Crystal & Space group & Functional & Result \\
\hline
PaMgLiS$_4$ & Imma & r²SCAN & b-axis electron effective mass 3.1 m₀; effective mass of electrons along the crystallographic a axis 7.7 m₀ \\
IrRbCs$_2$O$_4$ & I$\bar{4}$m2 & r²SCAN & ab-plane effective electron mass 2.0 m₀; electron effective mass along the c axis 2.6 m₀ \\
Fe$_2$NaRbI$_8$ & P$\bar{3}$ & r2SCAN+U+rVV10 & ab-plane effective electron mass 9.8 m₀; electron effective mass along the c axis 35 m₀ \\
C$_{12}$H$_{14}$N$_2$O$_3$S & P$\bar{1}$ & r2SCAN+rVV10 & conduction-band effective mass 20° off the bc-plane normal 2.4 m₀; m$_e$* at 18° from b 3.9 m₀ \\